DFT results

| Formula | Symmetry | Case | Method | Electron work function [eV] |
|---|---|---|---|---|
| Zn9Ni2Sc3(011) slab | Immm | without spin polarization | r2SCAN | 4.14 |
| Ga7Na2Ge(110) slab | P-4m2 | - | r2SCAN | 3.82 |
| GaHf2Sb3(001) slab | P-4m2 | - | r2SCAN | 4.80 |
| IrNi3Y2(02-21) slab | R-3m | without spin polarization | PBEsol | 3.65 |
| ordered Ta0.25Nb0.75C(201) slab | Cmmm | - | r2SCAN | 3.61 |
| CsSn6Te8 | Immm | (010) surface | r2SCAN+rVV10 | 4.46 |
| NiCoMg(112) slab | Imma | - | r2SCAN | 3.86 |
| La2TeBr2(0001) slab | R-3m | - | r2SCAN+rVV10 | 3.75 |
| Ni6La12Sb(100) slab | Im-3 | without spin polarization | r2SCAN | 2.84 |
| Al2Gd(110) slab | Fd-3m | - | r2SCAN | 3.96 |
| AgSrGe2(110) slab | Cmcm | - | r2SCAN | 2.72 |
| CrYB4(041) slab | Pbam | - | PBEsol | 4.03 |